First-principles data

When the (010) surface of orthorhombic dichromium boride (film 7.3 angstroms in thickness) is calculated with HSE06 (remark: doubtful: it includes the strain energy of another functional's geometry), the surface formation energy is 3.89 J/m^2.

We ran HSE06 on the (100) surface of Cs2SrPb2Se4 (space group C2/m) (film 8.3 angstroms in thickness) and found that its surface formation energy is 0.11 J/m^2.

When the (010) surface of Cd5Se3Te2 (space group R3m) (8.8 Å film) is calculated with PET-MAD-S 1.6 (machine-learned potential), the surface formation energy is 0.30 J/m^2.

We ran HSE06 on the (010) surface of niobium diphosphide (space group C2/m) (film 8.1 angstroms in thickness) (remark: doubtful: it includes the strain energy of another functional's geometry) and found that its surface formation energy is 2.04 J/m^2.

When the (100) surface of Cs2MnF2Cl4 (space group I4/mmm) (film 10.3 angstroms in thickness) is calculated with HSE06, the surface formation energy is 0.10 J/m^2.

When the (110) surface of TiMnFeAl (space group F-43m) (film 8.2 angstroms in thickness) is calculated with GAM (remark: doubtful: it includes the strain energy of another functional's geometry), the surface formation energy is 2.35 J/m^2.

When the (001) surface of PdAu2Sn2 (space group C2/c) (film 13.1 angstroms in thickness) is calculated with PET-OMat-S (machine-learned potential), the surface formation energy is 0.66 J/m^2.

When the (100) surface of Ti3Ru4Al (space group I4/mmm) (film 6.4 angstroms in thickness) is calculated with r²SCAN+D3(BJ)-ATM, the surface formation energy is 3.04 J/m^2.

We ran r²SCAN+D4 on the (101) surface of Al2TeSe4 (space group I4/m) (film 9.7 angstroms in thickness) (remark: doubtful: it includes the strain energy of another functional's geometry) and found that its surface formation energy is 0.40 J/m^2.

We ran HISS on the (100) surface of WCrB (space group Immm) (film 6.1 angstroms in thickness) (remark: doubtful: it includes the strain energy of another functional's geometry) and found that its surface formation energy is 4.52 J/m^2.

We ran revTPSS on the (110) surface of RuAsSe (space group P21/c) (8.2 Å film) (remark: doubtful: it includes the strain energy of another functional's geometry) and found that its surface formation energy is 1.35 J/m^2.

We ran PBEsol on the (110) surface of Ti5MnRh4 (space group P4/mmm) (film 8.4 angstroms in thickness) and found that its surface formation energy is 2.30 J/m^2.

When the (101) surface of Hf8Sn (space group I4/mmm) (film 7.8 angstroms in thickness) is calculated with r²SCAN+SOC (remark: doubtful: it includes the strain energy of another functional's geometry), the surface formation energy is 2.10 J/m^2.

When the (001) surface of RbInPo (space group Cmcm) (film 13.8 angstroms in thickness) is calculated with PET-MAD-S 1.6 (machine-learned potential), the surface formation energy is 0.37 J/m^2.

When the (11-20) surface of Sr2YSbO6 (space group R-3) (film 5.9 angstroms in thickness) is calculated with SevenNet-l3i5+D3(BJ) (machine-learned potential), the surface formation energy is 1.31 J/m^2.

When the (100) surface of KBiO2 (space group C2/c) (15.9 Å film) is calculated with TPSS (remark: doubtful: it includes the strain energy of another functional's geometry), the surface formation energy is 0.41 J/m^2.

We ran optPBE-vdW on the (110) surface of Ni2CuAl (space group Pmmm) (6.2 Å film) and found that its surface formation energy is 1.66 J/m^2.

We ran r2SCAN on the (100) surface of MgLaSn (space group P4/nmm) (film 9.2 angstroms in thickness) and found that its surface formation energy is 0.96 J/m^2.

We ran PBEsol on the (110) surface of Cu2HgSiS2Se2 (space group Fmm2) (film 11.1 angstroms in thickness) and found that its surface formation energy is 0.54 J/m^2.

When the (110) surface of Ti2RuNiGe2 (space group Pmn21) (film 9.7 angstroms in thickness) is calculated with r2SCAN, the surface formation energy is 1.96 J/m^2.

We ran r2SCAN on the (001) surface of SrCuSn2 (space group Cmcm) (film 6.8 angstroms in thickness) and found that its surface formation energy is 0.79 J/m^2.

We ran PBEsol on the (11-20) surface of RuCo2Ni2Al5 (space group Cm) (film 8.1 angstroms in thickness) and found that its surface formation energy is 2.10 J/m^2.

We ran MACE-MPA-0 (machine-learned potential) on the (101) surface of MnRh5In4 (space group P4/mmm) (film 6.2 angstroms in thickness) and found that its surface formation energy is 1.76 J/m^2.

When the (110) surface of MnFe2CoNi2 (space group P4mm) (3.5 Å film) is calculated with HSEsol (remark: doubtful: it includes the strain energy of another functional's geometry), the surface formation energy is 1.74 J/m^2.

When the (110) surface of Li2CaGe (space group Fm-3m) (film 11.6 angstroms in thickness) is calculated with LDA, the surface formation energy is 0.93 J/m^2.

We ran BEEF-vdW on the (100) surface of SrPd4Bi2 (space group P42/mnm) (film 12.3 angstroms in thickness) (remark: doubtful: it includes the strain energy of another functional's geometry) and found that its surface formation energy is 0.61 J/m^2.

We ran r2SCAN on the (110) surface of YAlC (space group Cmcm) (film 13.0 angstroms in thickness) and found that its surface formation energy is 2.17 J/m^2.

We ran optB86b-vdW on the (001) surface of Ti2Rh (space group I4/mmm) (film 19.4 angstroms in thickness) (remark: doubtful: it includes the strain energy of another functional's geometry) and found that its surface formation energy is 2.92 J/m^2.

We ran HSE06 on the (110) surface of Hf2VC3 (space group I4/mmm) (9.0 Å film) (remark: doubtful: it includes the strain energy of another functional's geometry) and found that its surface formation energy is 1.31 J/m^2.

When the (010) surface of Ni2AuAgSn4 (space group C2/m) (film 10.2 angstroms in thickness) is calculated with LDA (remark: doubtful: it includes the strain energy of another functional's geometry), the surface formation energy is 1.29 J/m^2.

We ran HSE06 on the (010) surface of SrPt2In2 (space group C2/m) (8.8 Å film) (remark: doubtful: it includes the strain energy of another functional's geometry) and found that its surface formation energy is 0.93 J/m^2.

We ran SevenNet-l3i5 (machine-learned potential) on the (110) surface of V8Ir (space group I4/mmm) (film 6.3 angstroms in thickness) and found that its surface formation energy is 2.49 J/m^2.